First-principles data

When the (110) surface of BaThTe$_4$ in C2/m, #12 (slab thickness = 5.7 Å) is calculated with DFT (PBEsol), the ionization potential is 5.12 eV. We ran DFT (PBEsol) on the (11$\bar{2}$0) surface of TiSi$_3$C$_4$ in P3m1, #156 (slab thickness = 6.3 Å) and found that its ionization potential is 5.02 eV.